ordered Mg0.4Cd0.6Se [R-3m], using the Mg2Cd3S5 cell parameters by HSE06 => calculated smallest direct gap 1.702 eV
Ag2HgBr2I2 [P1], biaxial ε_∥ = +0.75%, (010) plane by HSE06 => calculated smallest direct gap 2.295 eV